First-principles data

compound & space group & system & theory & remark & result \\
\hline
β-Si3N4 & P63/m & O on N's site next to interstitial O, on the N site with 3 Si neighbours at a mean 1.73 Å, net spin 1 μB at charge 0 and 0 μB at charge -1 & HSE06 & - & charge-state transition level (-/0) referenced to the VBM 1.29 eV; charge-state transition level (-/0) under the CBM 4.47 eV \\
In adatom on a freestanding 1T-phase SnSe2 monolayer & - & - & HSE06 & a shallow level, mostly set by the cell's size; depends on the cell's size; such values missed their lab check & charge-state transition level (0/+) referenced to the VBM 1.14 eV; charge-state transition level (0/+) under the CBM 0.38 eV; (+1/0) transition level referenced to vacuum -5.44 eV \\
α-quartz germanium(IV) oxide & - & Bi_Ge & G0W0 from r2SCAN + r2SCAN relaxation energies & spin-orbit coupling matters here, and is left out; the host's gap may be too narrow; not converged with the cell's size; not checked against measurements & charge-state transition level (0/+) referenced to the VBM 2.83 eV; charge-state transition level (-/0) referenced to the VBM 3.36 eV \\
bixbyite diindium trioxide & Ia-3 & Mg_In-V_In associate, most stable geometry for each charge state & r2SCAN & the pair may not be bound; its two charges lie on unlike sites or axes; one charge would lose its carrier to a band; not checked against measurements & charge-state transition level (3-/-) referenced to the VBM 1.72 eV; pressure coefficient of ε(-1/-3) − EV 20 meV/GPa; pressure coefficient of EC − ε(-1/-3) 14 meV/GPa \\
4H-carborundum & - & Al_Si-Mg_Si associate, most stable geometry for each charge state & r2SCAN & the spin is unsure; the pair may not be bound; its two charges lie on unlike sites or axes; not checked against measurements & charge-state transition level (2-/-) referenced to the VBM 0.76 eV; pressure coefficient of ε(-1/-2) − EV 2 meV/GPa; pressure coefficient of EC − ε(-1/-2) 0 meV/GPa \\
CdMg3Te4 & P-43m & Pb_Mg, alloy with ordered site occupancies & r2SCAN+rVV10 with HSE06 band edges & spin-orbit coupling matters here, and is left out; the host's gap may be too narrow & charge-state transition level (0/+) referenced to the VBM 0.88 eV; charge-state transition level (0/+) under the CBM 1.87 eV \\
GaAlSb2 & P-4m2 & W on Al's site, an ordered alloy & r2SCAN+rVV10 with HSE06 band edges & spin-orbit coupling matters here, and is left out; less sure for a partly filled d or f shell & charge-state transition level (0/+) referenced to the VBM 0.65 eV; charge-state transition level (0/+) under the CBM 0.44 eV \\
monoclinic gallium sesquioxide & - & Li_Ga-V_O associate, Ga site: 4-fold O coordination, mean distance 1.84 Å, O site: 3-fold Ga coordination, mean distance 1.91 Å, net moment 2 μB (q = +2) and 1 μB (q = +1) & r2SCAN & one charge would lose its carrier to a band; this method missed its lab check & charge-state transition level (+/2+) referenced to the VBM -0.07 eV; charge-state transition level (+/2+) under the CBM 3.09 eV \\